Simulation summary

DD-PBE0 on HSE06 geometries predicts that Li on Ga's site next to interstitial Be in wurtzite GaN [P63mc] (charge +1, spin 1/2, about Cs symmetry, nucleus: Ga with 4 N at 1.93 to 1.95 Å, 1.95 Å from the atom with the most spin, mean of 2 alike) has an e²qQ/h for ⁶⁹Ga of 14.6 MHz and a site spin magnetisation (Voronoi-cell integration) of -0.007 electrons. HSE06 gives Mg on Ga's site next to Mg on Ga's site in β-Ga2O3 [C2/m] (charge 0, spin 1, on the Ga site with 4 O at a mean 1.84 Å and the Ga site with 6 O at a mean 2.00 Å, about C1 symmetry, nucleus: Ga with 4 O at 1.82 to 1.88 Å, 1.88 Å from the atom with the most spin) an e²qQ/h for ⁶⁹Ga of 27.1 MHz, a nuclear quadrupole coupling asymmetry η of 0.61, a site spin magnetisation (Voronoi-cell integration) of -0.006 electrons, a N$_{s}$↑ − N$_{s}$↓ in the atom's PAW sphere of -0.005 electrons, a N$_{p}$↑ − N$_{p}$↓ in the atom's PAW sphere of -0.010 electrons and a N$_{d}$↑ − N$_{d}$↓ in the atom's PAW sphere of 0.005 electrons.